First-principles data

| compound | symmetry | case | method | remark | result |
|---|---|---|---|---|---|
| NbN | P-6m2 | Be migration by the vacancy mechanism, on N's site, paired with a vacancy of N | r2SCAN | not checked against measurements; activation energies built on it missed their lab check | activation energy for migration within the (001) plane 3.31 eV; upper bound on the migration barrier for three-dimensional diffusion 5.73 eV; highest saddle-point energy for solute jumps, relative to the most stable solute–vacancy pair 0.61 eV |
| Zr | P63/mmc | Mn migration by the interstitial mechanism | RPBE on r²SCAN geometries | not checked against measurements; activation energies built on it missed their lab check | migration energy along [001] 0.28 eV; migration energy for three-dimensional diffusion 0.34 eV |
| MoN | Pnma, No. 62 | magnesium diffusing by the vacancy mechanism, on the Mo site, paired with a V_Mo, axes b < c < a | r2SCAN | not checked against measurements; the perfect host can distort, which makes this less sure; a structure wasn't relaxed in its final electronic state; activation energies built on it missed their lab check | migration energy along [010] 2.88 eV; upper limit of the migration energy within the (100) plane 2.92 eV; upper bound on the migration barrier for three-dimensional diffusion 3.48 eV; highest saddle-point energy for solute jumps, relative to the most stable solute–vacancy pair 1.59 eV |
| Ta4N5 | I4/m, No. 87 | interstitial tin diffusion | RPBE on r²SCAN geometries | not checked against measurements | migration energy along [001] 4.62 eV; upper bound on the migration barrier for three-dimensional diffusion 5.06 eV; solution energy at the highest saddle point, relative to bulk Sn 10.18 eV |
| NbC | Fm-3m, No. 225 | scandium diffusing by the vacancy mechanism, substitutional on the Nb site, paired with V_Nb | RPBE on r²SCAN geometries | not checked against measurements; the ideal crystal is unstable in this method; activation energies built on it missed their lab check | migration energy for three-dimensional diffusion 4.92 eV; highest saddle-point energy for solute jumps, relative to the most stable solute–vacancy pair 4.18 eV |
| diffusion of the pair of substitutional B and a vacancy on Si sites in bulk tetragonal WSi2 | - | - | r2SCAN | this method missed its lab check | energy barrier for migration 0.70 eV |
| diffusion of the pair of substitutional S and a vacancy on Si sites along the (111) twin boundary in MnP-type NiSi | - | - | r2SCAN | not checked against measurements; a lower path may exist | migration barrier along [1-10] 2.58 eV; migration barrier in the plane, perpendicular to [1-10] 2.58 eV; lowest-direction migration energy relative to bulk 1.12 eV; migration barrier in the easiest direction minus the bulk's, plus the segregation energy -0.03 eV |
| RuSi | Pm-3m, No. 221 | potassium diffusing by the vacancy mechanism, substitutional on the Si site, paired with V_Si | r2SCAN | not checked against measurements; activation energies built on it missed their lab check | migration energy for three-dimensional diffusion 1.61 eV; highest saddle-point energy for solute jumps, relative to the most stable solute–vacancy pair 1.25 eV |